WCu2Al in P4/mmm | PBEsol | Debye temperature from elastic constants: 401.0 K
BaAg2HfSe3S in P1 | PBEsol | Debye temperature from elastic constants: 161.8 K
CsRb3Au2Bi2 in Pm | MACE-MPA-0+D3(BJ) (machine-learned potential) | Debye temperature from elastic constants: 97.15 K
InGa2Sb3 in Imm2 | PBEsol | Debye temperature from elastic constants: 229.9 K
Ga4P2AsSb in Pmm2 | GFN1-xTB (tight binding) | Debye temperature from elastic constants: 300.3 K
Cd2Zn3Se4Te in Imm2 | PBEsol | Debye temperature from elastic constants: 219.9 K
HfSnO4 in Pmmm | PBEsol | Debye temperature from elastic constants: 498.0 K
Hf3VPt4 in I4mm | PET-OMAD-S (machine-learned potential) | Debye temperature from elastic constants: 260.3 K
InAl3N2P2 in P3m1 | PBEsol | Debye temperature from elastic constants: 465.6 K
HfZr2TiO8 in Cmmm | r2SCAN | Debye temperature from elastic constants: 602.8 K
Sr2AlNbO6 (strontium aluminum niobate) in I4/m | r2SCAN (remark: doubtful) | Debye temperature from elastic constants: 667.7 K
HfPtCuZn in F-43m | PBEsol | Debye temperature from elastic constants: 176.0 K
NbMoPt4 in Pmmm | HSE06 | Debye temperature from elastic constants: 382.3 K
TiTaWPt in F-43m | PBEsol | Debye temperature from elastic constants: 316.1 K
V5Ga in Cmmm | PBEsol | Debye temperature from elastic constants: 423.7 K
Ca2Au2AsP in C2/m | r2SCAN | Debye temperature from elastic constants: 264.7 K
Sr2AuSb in Amm2 | PET-OMat-S (machine-learned potential) | Debye temperature from elastic constants: 173.8 K
CsKNa2Te2 in P-3m1 | PBEsol | Debye temperature from elastic constants: 171.0 K
Ir2NiAgAl4 in Cmmm | PBEsol | Debye temperature from elastic constants: 360.4 K
Ti2CAs in R3m | SevenNet-0 (machine-learned potential) | Debye temperature from elastic constants: 444.9 K
CsLiZnO2 in P3m1 | PBEsol | Debye temperature from elastic constants: 367.6 K
HgCdZn2Se4 in Pmm2 | PBEsol | Debye temperature from elastic constants: 204.8 K
Mg2Zn4SeTe5 in P3m1 | PBEsol | Debye temperature from elastic constants: 206.3 K
Hf2PdIn in P4/mmm | HISS | Debye temperature from elastic constants: 221.1 K